Mg3Zn2Ga [Cmmm]; r²SCAN; ω_p 8.68 eV; rms band velocity at the Fermi level 12.9 ×10⁵ m/s; ρλ 8.76 ×10⁻¹⁶ Ω m²; ω_p,min 8.39 eV; maximum plasma frequency 9.17 eV; product of bulk resistivity and mean free path (ρ_0λ) along the optimal axis 7.95 ×10⁻¹⁶ Ω m²
Sc₆Sn₂O [P-3m1]; r²SCAN; unscreened intraband plasma energy 2.35 eV; lowest principal unscreened plasma frequency 1.97 eV; lowest volume plasmon energy E_p 14.29 eV; solar absorptance of an opaque sample 54 %; daylight transmittance of a 10 nm film 32 %; bandwidth of hyperbolic dispersion 0.00 eV
Hf₆CrTe₂ [P-62m]; r²SCAN; average Hf Bader charge 0.82 e; average Cr Bader charge -1.53 e; average Te Bader charge -1.70 e
MgCu5In2 [P4/mmm]; r²SCAN; stiffness matrix element C11 186 GPa; stiffness matrix element C12 34.1 GPa; stiffness matrix element C13 99.1 GPa; stiffness matrix element C33 122 GPa; stiffness matrix element C44 72.8 GPa; stiffness matrix element C66 11.6 GPa
Na2PbTeO6 [Pnn2]; HSE; calculated minimum direct band gap 2.63 eV; calculated band gap in the presence of spin-orbit coupling 2.64 eV; calculated E_g^dir (with SOC) 2.64 eV
MgNiP₂O₇ [C2]; r2SCAN+U; stiffness matrix element C44 109 GPa; stiffness matrix element C55 75.3 GPa; stiffness matrix element C66 38.0 GPa; stiffness matrix element C15 13.9 GPa; stiffness matrix element C25 18.3 GPa; stiffness matrix element C35 13.8 GPa
CsKSe [Pnma]; r2SCAN+rVV10 shifted to the HSE06 gap; direct absorption edge (α = 1 μm⁻¹) 3.32 eV; calculated E_onset − E_g 0.13 eV; direct absorption edge (α = 10 μm⁻¹) 4.01 eV; direct optical absorption coefficient α at λ = 589 nm 0.00 per μm; theoretical maximum power conversion efficiency of a 0.5 μm thick solar cell from direct absorption 2.1 %
CsPbScCl₆ [P312]; r2SCAN+rVV10; V_zz(Cs) -3.24 ×10²¹ V/m²; electric field gradient asymmetry η at the cesium nucleus 0.00; magnitude of C_Q(Cs) 0.268 MHz; highest NQR transition frequency for Cs 0.058 MHz; V_zz(Pb) 6.39 ×10²¹ V/m²; electric field gradient asymmetry η at the lead nucleus 0.00